DFT-PBE predicts that cubic lanthanum aluminium oxide (+2% uniaxial deformation along [110], cell otherwise fixed) has a ΔE vs. the undeformed cell of 4.951 meV atom⁻¹ and an applied uniaxial stress (σ > 0 for tension) of 7.030 GPa.